[DFT-PBEsol] otherwise H-covered Si(110), band of the scissor of AsH2 bonded to Si (one mode per cell) at the reacting site after the step AsH3(g) → AsH2* + H* (at two bonded surface atoms (bare Si and bare Si)), 1.3 nm² cell (remark: not checked against measurements; the product may have lower forms; rough, from few k-points): IR intensity per cell summed over both in-plane directions = 40 km/mol
[DFT-PBEsol] amorphous SiO2 with 4.1 OH per nm², band of the umbrella of CH3 bonded to C (mixed with the wag of CH2 bonded to C and N; 4 modes per cell) at the reacting site before the step O-H* + O-Hf(NEtMe)3* → (O)2Hf(NEtMe)2* + HNEtMe (earlier: Hf(NEtMe)4 binds at O-H and loses NEtMe as HNEtMe), 1.5 nm² cell (remark: not checked against measurements; one small patch, and a learned potential made the glass; rough, from few k-points): IR intensity per cell summed over both in-plane directions = 48 km/mol
[DFT-PBEsol] β-Si₃N₄(0001) functionalized with NH₂ at 6.0/nm² and NH at 6.0/nm², band of the bend of NH bonded to two Si (the highest in wavenumber of 3 such; one mode per cell) at the reacting site after the step N-H* + SiMe3Cl → N-SiMe2Cl* + CH4, computational cell 1.5 nm² in area (remark: not checked against measurements; the product may have lower forms; rough, from few k-points): IR intensity per cell summed over both in-plane directions = 16 km/mol